r2SCAN gives Sr4AsP3F4 (Cm) a volume of 20 Å³ per atom.
r2SCAN predicts that an In atom occupying a Hf lattice site (InHf) in HfSnO4 (I-4m2) (substituted fraction x = 1/5) has an a-axis lattice constant of 3.987 Å, a lattice parameter c of 10.54 Å, a mean dopant–neighbour distance over the 6 closest atoms of 2.168 Å and a relative variation of the volume per atom of 0.953 %.